First-principles data

- C5H5CoN2S2 (space group P21/c): r²SCAN+rVV10 E above hull 399 meV atom⁻¹, crystal binding energy relative to isolated atoms 4.60 eV atom⁻¹, mass density 2.07 g/cc
- Sc3Zr3RuBi2 (space group P-62m): r2SCAN meta-GGA N(E_F) 1.11 per eV per atom
- Al1 Bi1 Cr1 O6 (space group P42nm): r2SCAN meta-GGA spacing between the uppermost valence band and the next one of like spin 0.00 eV
- Br2 F1 Tl1 (space group C2/m): r²SCAN+rVV10 avg. Bader charge (Tl) 1.39 e, avg. Bader charge (Br) -0.35 e, avg. Bader charge (F) -0.69 e